{"formula": "Mg2ZnO3(10-10)", "sg": "P-3m1", "case": "10.4 Å thin film", "xc": "DFT (PBEsol)", "ionization potential [eV]": 3.99}
{"formula": "LaAgOS", "sg": "P4/nmm", "xc": "PBE+D3(BJ)", "calculated smallest valence-to-conduction band gap at the same k-point [eV]": 1.433}
{"formula": "Zr2CN", "sg": "P4/mmm", "xc": "RPBE", "remark": "doubtful: it includes the strain energy of another functional's geometry", "E_f [eV atom⁻¹]": -1.30}
{"formula": "Co3Au", "sg": "Pm-3m", "xc": "DFT-LDA", "mean density of states in a window of roughly ±0.2 eV centred on E_F [states/eV per atom]": 1.137, "avg. Fermi velocity v_F [10⁵ m/s]": 3.346, "spin polarization around the Fermi energy [%]": -74.54, "maximum local spin moment [Bohr magnetons]": 1.617}
{"formula": "Lu2Si3N4O3", "sg": "P-42_1m", "xc": "DFT (PBE)", "a-axis length [Å]": 7.586, "c [Å]": 4.889, "density [g cm⁻³]": 6.354, "mean nearest-neighbour distance [Å]": 1.794, "min. internuclear distance [Å]": 1.653}
{"formula": "Al6SiGe", "sg": "P-6m2", "case": "Zn substituting for Ge, 25% Zn", "xc": "DFT (PBE)", "mean density of states in a window of roughly ±0.4 eV centred on E_F [states/eV per atom]": 0.425}
{"formula": "Tl2HF", "case": "freestanding sheet", "xc": "MS2", "remark": "doubtful", "electron affinity χ [eV]": 3.33}
{"formula": "In2GaP2As(010)", "sg": "Imm2", "case": "12.3 Å thin film", "xc": "vdW-DF-C09", "electron affinity χ [eV]": 3.87}
{"formula": "ScGaAl2O6", "sg": "R3", "case": "neutral vacant scandium site (Va(Sc)), 40-atom supercell, referenced to the pure elements", "xc": "SevenNet-0+D3(BJ) (machine-learned potential)", "formation energy [eV]": 12.73}
{"formula": "SnGeSb4Te8", "sg": "Cm", "xc": "PET-OMat-S+D3(BJ) (machine-learned potential)", "bulk modulus B [GPa]": 40}
{"formula": "TiSnS4", "case": "(110) film, about 8 Å thick (on the ordered crystal's own axes)", "xc": "r2SCAN meta-GGA", "electron affinity χ [eV]": 5.45}
{"formula": "CdTeMoO6", "sg": "P-42_1m", "xc": "HSE06@PBE", "calculated VBM–CBM gap [eV]": 4.54, "measured": "band gap 3.59 eV (tetragonal)"}
{"formula": "NiAsP", "sg": "Pca21", "case": "(010) surface, 16.7 Å film", "xc": "r2SCAN meta-GGA", "remark": "doubtful", "mean density of states in a window of roughly ±0.2 eV centred on E_F [states/eV per atom]": 0.123}
{"formula": "MoReS3Se", "sg": "P3m1", "case": "antimony at the selenium position (Sb(Se)), (0001)-oriented, in-plane biaxial strain of -3%, 1 of 4 sites doped", "xc": "PBE+D3(BJ)", "mean density of states in a window of roughly ±0.4 eV centred on E_F [states/eV per atom]": 0.228}
{"formula": "α-MgH2", "sg": "P42/mnm", "case": "(100) surface, 20.1 Å film", "xc": "DFT (PBEsol)", "specific surface energy [J/m²]": 0.65}
{"formula": "magnesium metasilicate", "case": "film, in (100) orientation,, thickness ≈ 10 Å, indices referred to the ordered cell, Ge substituted for the outermost Si", "xc": "DFT (PBEsol)", "mean nearest-neighbour distance [Å]": 1.808, "distance between the outermost atomic planes [Å]": 9.467, "shortest interatomic distance between a substituted site and the remainder of the film [Å]": 1.737}
{"formula": "TaW2N3", "sg": "P-6m2", "case": "neutral native nitrogen interstitial (N(i)), 24-atom supercell, referenced to the pure elements", "xc": "DFT (PBEsol)", "remark": "doubtful: it includes the strain energy of another functional's geometry", "formation energy [eV]": 2.81}
{"formula": "CdCl2-type cadmium bromide", "sg": "R-3m", "case": "freestanding sheet, layer count 3", "xc": "PBE+D3", "calculated VBM–CBM gap [eV]": 2.93, "measured": "bulk CdBr2 (R-3m): band gap 4.5 eV"}
{"formula": "rock-salt silver chloride", "case": "neutral lithium in an interstitial position (Li(i)), in the silver-rich limit, using a cell of 32 atoms", "xc": "r²SCAN+D3(BJ)-ATM", "formation energy [eV]": -0.57}
{"formula": "magnesium titanate", "sg": "R32", "xc": "SevenNet-0 (machine-learned potential)", "elastic modulus C44 [GPa]": 69.11, "largest normal-mode wavenumber at the simulation cell's Brillouin-zone center [cm-1]": 672.5}
{"formula": "Re2MoO9", "sg": "Cmmm", "case": "phosphorus at the oxygen position (P(O)) (site 3 of 4), 1-in-18 replacement", "xc": "WC", "remark": "doubtful: it includes the strain energy of another functional's geometry", "energy of substitution [eV]": 7.21}
{"formula": "FeCo2Pt3", "sg": "C2/m", "xc": "DFT (PBE)", "net magnetic moment μ [Bohr magnetons per atom]": 1.32}
{"formula": "body-centered cubic lithium metal", "case": "substitutional silver (Ag(Li)), 1-in-54 replacement", "xc": "r2SCAN meta-GGA", "remark": "doubtful", "a-axis length [Å]": 3.426, "⟨d⟩ from the doped site to its 8 NNs [Å]": 2.822}
{"formula": "Sc2AlN3", "sg": "P-3m1", "case": "neutral Sc vacancy (site 1 of 3), 48-atom cell", "xc": "DFT (PBE)", "remark": "doubtful: the moment doesn't fit the electron count, so bands are partly filled on this k-mesh", "cell spin magnetic moment [Bohr magnetons]": 1.165, "maximum local spin moment [Bohr magnetons]": 0.179}